Computed values

* BaTa4O6 in P4/mmm, temperature: 300: Boltzmann equation in PET-MAD, on a structure that the potential relaxed and DFT didn't (remark: without scattering by electrons; metallic, and in good metals electrons carry most of the heat; the lattice part leaves out scattering by electrons, so may be too high) average lattice thermal conductivity at 300 K from the Boltzmann transport equation with a machine-learned potential 10.90 W/(m K), lattice thermal conductivity along the most conductive direction at 300 K from the Boltzmann transport equation with a machine-learned potential 13.01 W/(m K), lowest principal lattice thermal conductivity (LTC) at 300 K from a phonon BTE calculation with a machine learning potential (MLP) 6.67 W/(m K), max/min LTC anisotropy at 300 K (MLIP-BTE) 1.95, MLIP-BTE average κ_lat at 300 K with no isotope scattering 11.01 W/(m K), a-axis lattice thermal conductivity at 300 K (BTE, machine-learned potential) 13.01 W/(m K)
* Ga2O3 (gallia) in #12, temperature: 300: Boltzmann equation in PET-MAD, on a structure that the potential relaxed and DFT didn't average lattice thermal conductivity at 300 K from the Boltzmann transport equation with a machine-learned potential 16.89 W/(m K), lattice thermal conductivity along the most conductive direction at 300 K from the Boltzmann transport equation with a machine-learned potential 21.08 W/(m K), lowest principal lattice thermal conductivity (LTC) at 300 K from a phonon BTE calculation with a machine learning potential (MLP) 12.31 W/(m K), max/min LTC anisotropy at 300 K (MLIP-BTE) 1.71, MLIP-BTE average κ_lat at 300 K with no isotope scattering 17.06 W/(m K), mean frequency-normalised phonon linewidth at 300 K from MLIP-based Boltzmann transport 1.38 % [observed: Ga2O3 (β, C2/m): thermal conductivity = 21 W/(m K)]
* LaRhO3 in Pnma, temperature: 300: Boltzmann equation in PET-MAD, on a structure that the potential relaxed and DFT didn't average lattice thermal conductivity at 300 K from the Boltzmann transport equation with a machine-learned potential 4.06 W/(m K), lattice thermal conductivity along the most conductive direction at 300 K from the Boltzmann transport equation with a machine-learned potential 4.38 W/(m K), lowest principal lattice thermal conductivity (LTC) at 300 K from a phonon BTE calculation with a machine learning potential (MLP) 3.65 W/(m K), max/min LTC anisotropy at 300 K (MLIP-BTE) 1.20, MLIP-BTE average κ_lat at 300 K with no isotope scattering 4.06 W/(m K), mean frequency-normalised phonon linewidth at 300 K from MLIP-based Boltzmann transport 3.19 % [observed: thermal conductivity = 1.5 W/(m K) (GdFeO3 type, polycrystal, 300 K)]
* NaMnO2 (sodium manganese dioxide) in #12, temperature: 300: Boltzmann equation in PET-OMat, on a structure that the potential relaxed and DFT didn't average lattice thermal conductivity at 300 K from the Boltzmann transport equation with a machine-learned potential 11.94 W/(m K), lattice thermal conductivity along the most conductive direction at 300 K from the Boltzmann transport equation with a machine-learned potential 24.14 W/(m K), lowest principal lattice thermal conductivity (LTC) at 300 K from a phonon BTE calculation with a machine learning potential (MLP) 4.57 W/(m K), max/min LTC anisotropy at 300 K (MLIP-BTE) 5.28, MLIP-BTE average κ_lat at 300 K with no isotope scattering 11.95 W/(m K), mean frequency-normalised phonon linewidth at 300 K from MLIP-based Boltzmann transport 2.57 %